Within DD-PBE0 on HSE06 geometries, the (V(N)–C(N)) defect complex in β-trisilicon tetranitride (space group P63/m) (charge +1, spin 1/2, on the N site with 3 Si at a mean 1.74 Å and the N site with 3 Si at a mean 1.74 Å, about C1 symmetry, nucleus: N with 3 Si at 1.73 to 1.75 Å, 3.09 Å from the atom with the most spin) (remark: this charge is never the stable one) is found to have an isotropic hyperfine parameter A_iso of ¹⁴N of 3.00 MHz, a ¹⁴N anisotropic hyperfine constant b (A∥ = a + 2b) of 1.43 MHz, a ¹⁴N nuclear quadrupole coupling constant of -2.15 MHz and a site spin magnetisation (Voronoi-cell integration) of 0.026 electrons.